DFT results

B2 VRu in Pm-3m, cubic, temp. 300 K; r²SCAN; frequency below which heat is carried (50%): 118 cm-1; frequency below which heat is carried (90%): 217 cm-1
MgGaAlSe$_4$ in I-4, tetragonal, temp. 600 K; r²SCAN+rVV10; frequency below which heat is carried (50%): 40 cm-1; frequency below which heat is carried (90%): 94 cm-1
BaSrCa$_2$Sb$_2$O in I4mm, tetragonal, temp. 300 K; r²SCAN+rVV10; frequency below which heat is carried (50%): 48 cm-1; frequency below which heat is carried (90%): 155 cm-1
lithium metaborate in I-42d, tetragonal, temp. 300 K; r²SCAN; frequency below which heat is carried (50%): 138 cm-1; frequency below which heat is carried (90%): 344 cm-1
Cu2Si2As3P in C2, at 300 K; r²SCAN; frequency below which heat is carried (50%): 49 cm-1; frequency below which heat is carried (90%): 105 cm-1
InAlTeO6 in P-31c, at 300 K; r²SCAN; frequency below which heat is carried (50%): 81 cm-1; frequency below which heat is carried (90%): 199 cm-1
Ba$_4$NiSbO$_8$ in Cmmm, orthorhombic, temp. 600 K; r²SCAN+U; frequency below which heat is carried (50%): 52 cm-1; frequency below which heat is carried (90%): 219 cm-1
rhombohedral yttrium oxide chloride, temp. 600 K; r²SCAN+rVV10; frequency below which heat is carried (50%): 76 cm-1; frequency below which heat is carried (90%): 157 cm-1
La6NiGe2S14 in P3, at 600 K; r²SCAN; frequency below which heat is carried (50%): 35 cm-1; frequency below which heat is carried (90%): 66 cm-1
La$_2$MnN$_3$ in Immm, orthorhombic, temp. 300 K; r²SCAN; frequency below which heat is carried (50%): 88 cm-1; frequency below which heat is carried (90%): 277 cm-1
BaGe4O9 in P321, at 300 K; r²SCAN; frequency below which heat is carried (50%): 60 cm-1; frequency below which heat is carried (90%): 277 cm-1
gallium mononitride, temp. 300 K; r²SCAN; frequency below which heat is carried (50%): 115 cm-1; frequency below which heat is carried (90%): 222 cm-1